| formula | method | remark | energy of substitutional P relative to the lowest-energy P configuration there [eV] | E(P_Ru + V_Ru pair) − E(most stable P state there) [eV] | energy of interstitial or interstitialcy P above the most favourable P configuration there [eV] |
|---|---|---|---|---|---|
| P diffusion along the (10-11)[1-210] symmetric tilt grain boundary in hcp Ru | DFT-PBEsol | the same calculation in r2SCAN missed its lab check | 0.00 | 1.83 | 2.21 |